We ran LC-ωPBE-D3(BJ)/SMD//B3LYP-D4 on the aqueous oxidation of the Si-Si bond of Si(OSiH3)(SiH3)(OH)-SiH3 (a cluster model of silicon with oxygen) by H2O2 (multistep oxidation in 1 M etchant with 3 extra explicit solvent waters) (remark: this method missed its lab check; the change with temperature is unreliable) and found that its log10 of the Eyring rate constant per bond (s⁻¹) at 80 °C and 1 M etchant is -5.8. We ran ωB97M-V/C-PCM//B3LYP-D4 on the aqueous cleavage of the Si-O bond of Si(OH)F2-OSiH3 (a cluster model of SiO2) by H2PO4⁻ (3 further explicit waters, etchant at 1 mol/L, associative path) (remark: this method missed its lab check; the change with temperature is unreliable) and found that its log10 of the Eyring rate constant per bond (s⁻¹) at 80 °C and 1 M etchant is 6.9 and its log10 of the Eyring rate constant per bond (s⁻¹) at 160 °C and 1 M etchant is 6.2. When the aqueous cleavage of the Ge-Ge bond of GeH2(GeH3)-GeH3 (a cluster model of germanium) by F⁻ with NH4⁺ (3 further explicit waters, etchant at 1 mol/L, its parts already together, direct path with no adduct) is calculated with PBE0-D3(BJ)/SMD//B3LYP-D4 (remark: this method missed its lab check; the change with temperature is unreliable; ωB97M-V's barriers for Ge and SiGe are far above those from measured etch rates), the decadic logarithm of the Eyring–Polanyi rate per bond in s⁻¹ at 80 °C with the pre-formed etchant complex at 1 mol dm⁻³ is -11.9. When aqueous F⁻ attack on cluster-modeled low-k organosilicate (Si(OH)F2-CH3) with Si-C bond rupture (associative pathway, 3 additional explicit waters, etchant concentration 1 mol/L) is calculated with ωB97M-V/C-PCM//B3LYP-D4 (remark: this method missed its lab check; the change with temperature is unreliable), the log10 of the Eyring rate constant per bond (s⁻¹) at 80 °C and 1 M etchant is -10.1. When the aqueous cleavage of the Si-Si bond of SiH2-SiH2 in the ring SiH2(SiH2)3 (a cluster model of amorphous silicon) by HF (associative pathway, 3 additional explicit waters, etchant concentration 1 mol/L) is calculated with ωB97M-V/C-PCM//B3LYP-D4 (remark: this method missed its lab check; the change with temperature is unreliable), the log10 of the Eyring rate constant per bond (s⁻¹) at 80 °C and 1 M etchant is -1.3. When the cleavage of the Ge–Ge bond in GeH2(GeH3)-GeH3 (Ge cluster model) by F⁻ in aqueous solution (adduct-free direct pathway, 1 M etchant, 3 added explicit waters) is calculated with ωB97M-V/C-PCM//B3LYP-D4 (remark: this method missed its lab check; the change with temperature is unreliable; ωB97M-V's barriers for Ge and SiGe are far above those from measured etch rates), the log10 of the Eyring rate constant per bond (s⁻¹) at 80 °C and 1 M etchant is -10.5. We ran LC-ωPBE-D3(BJ)/SMD//B3LYP-D4 on the aqueous cleavage of the Si-O bond of Si(OH)3-OB(OH)3⁻ (a cluster model of borosilicate glass) by water (helped by H3PO4) (3 further explicit waters, etchant at 1 mol/L, associative path) (remark: this method missed its lab check; the change with temperature is unreliable) and found that its log10 of the Eyring rate constant per bond (s⁻¹) at 80 °C and 1 M etchant is 2.0 and its log10 of the Eyring rate constant per bond (s⁻¹) at 160 °C and 1 M etchant is 2.5. When the aqueous reaction Si(NH2)3-NHSiF3 + OH⁻ (Si–N scission, SiN_x cluster model) (associative pathway, 3 additional explicit waters, etchant concentration 1 mol/L) is calculated with PBE0-D3(BJ)/SMD//B3LYP-D4 (remark: this method missed its lab check; the change with temperature is unreliable; ωB97M-V's Si-N barriers are far below those from measured etch rates), the log10 of the Eyring rate constant per bond (s⁻¹) at 80 °C and 1 M etchant is 1.1. When aqueous-phase scission of the titanium–oxygen bond in Ti(OH)3-OTi(OH)3 (a molecular model for TiO2) by H3PO4 (explicit solvation by 3 further H2O, 1 mol dm⁻³ etchant, mechanism in which the metal first coordinates the new ligand) is calculated with PBE0-D3(BJ)/SMD//B3LYP-D4 (remark: this method missed its lab check; the change with temperature is unreliable; rough, as its top isn't a saddle; B3LYP-D4 and ωB97M-V disagree, so the saddle may be misplaced; the metal has fewer neighbors than in many solids, so may react far more easily than its film; the metal may hold too few waters; ωB97M-V's barriers on metals are below measured ones; forms with a further bridge, which can be much lower, were left out), the log10 of the Eyring rate constant per bond (s⁻¹) at 80 °C and 1 M etchant is 7.6 and the log10 of the Eyring rate constant per bond (s⁻¹) at 160 °C and 1 M etchant is 8.4. When aqueous-phase Si–Ge bond scission by HF + H3O⁺ in the SiGe model cluster Si(GeH3)(OH)2-GeH3 (reactants plus 3 explicit H2O, preformed etchant complex conc. 1 M, associative mechanism) is calculated with r2SCAN-D4/SMD//B3LYP-D4 (remark: this method missed its lab check; the change with temperature is unreliable; ωB97M-V's barriers for Ge and SiGe are far above those from measured etch rates), the decadic logarithm of the Eyring–Polanyi rate per bond in s⁻¹ at 80 °C with the pre-formed etchant complex at 1 mol dm⁻³ is 0.4. When the aqueous cleavage of the Si-O bond of Si(C(CH3)3)(OH)2-OSiH3 (a cluster model of a low-k film or a silane's monolayer) by F⁻ (associative pathway, 3 additional explicit waters, etchant concentration 1 mol/L) is calculated with r2SCAN-D4/SMD//B3LYP-D4 (remark: this method missed its lab check; the change with temperature is unreliable), the log10 of the Eyring rate constant per bond (s⁻¹) at 80 °C and 1 M etchant is -0.4. When the reaction in which HO2⁻ in water oxidizes the silicon–silicon bond of the Si model cluster SiH2(OH)-SiH2SiH3 (multistep oxidation in 1 M etchant with 3 extra explicit solvent waters) is calculated with r2SCAN-D4/SMD//B3LYP-D4 (remark: this method missed its lab check; the change with temperature is unreliable), the log10 of the Eyring rate constant per bond (s⁻¹) at 80 °C and 1 M etchant is 8.4.